DFT results

With PBEsol, we obtain for TiGaLiSiO$_6$ (Cm, no. 8) an electronic permittivity of 4.63, a lowest optical vibration at Γ of 104 cm⁻¹, a highest vibration at Γ, with the longitudinal shift of 893 cm⁻¹, a static birefringence of 2.47 and a lowest polar vibration of 104 cm⁻¹. Calculations on GeS$_2$ (P-4m2, no. 115) with r²SCAN yield a density of 3.17 g/cm³, an energy above competing phases of 46 meV/atom and a cohesive energy of 3.62 eV/atom. In experiments on GeS2 (orthorhombic, Fdd2), the density is 3.01 g/cm³ (298 K). In experiments on GeS2 (phase not stated), the cohesive energy is 3.63 eV per atom (heats of formation). Calculations on Pb5InTe4 (I4/mmm) (start: r²SCAN) with G0W0 from r²SCAN yield a lifetime of electrons at 2 eV by G0W0 of 11.0 fs, an inelastic mean free path of electrons at 2 eV by G0W0 of 11.5 nm, a lifetime of holes at 2 eV by G0W0 of 11.9 fs, an inelastic mean free path of holes at 2 eV by G0W0 of 7.9 nm and an inelastic mean free path of electrons at 5 eV by G0W0 of 2.1 nm. Calculations on Co$_3$Ge$_2$As (P-62m, no. 189) with r²SCAN (remark: the magnetic order is undecided) yield a largest atomic moment of 0.23 μB, a magnetisation of 0.00 T, a size of the spin polarisation at Fermi level of 0.00 % and a lead of parallel spins over the best other order of -3 meV per magnetic atom.